Calculated properties

| Compound | Symmetry | System | Functional | Remark | Result |
|---|---|---|---|---|---|
| triclinic K2FeCuC6N6 | P-1 | neutral N vacancy (site 3 of 3), 32-atom supercell | PBEsol+DMFT | - | largest lasting moment of a d shell in the paramagnet 0.859 μB; largest instantaneous moment of a d shell 0.964 μB |
| rhombohedral CdBi2PbO6 (cadmium bismuth lead oxide) | R3 | O-site H (site 1 of 2), 1 in every 24 substituted | HSE06 | doubtful: the cells may differ in a second way, such as a distortion that only some of them made, so their differences needn't come from the stated change | substitution energy 2.71 eV |
| Sc4Rh3Cu | P4/mmm | neutral Cu-on-Sc antisite (14-fold site), 32-atom cell | r2SCAN | - | density of states within about 0.4 eV of the Fermi level 0.463 states/eV per atom |
| tetragonal Ca-Cu-Al compound CaCu2Al2 | P4/nmm | - | r2SCAN | doubtful | density of states within about 0.2 eV of the Fermi level 0.409 states/eV per atom |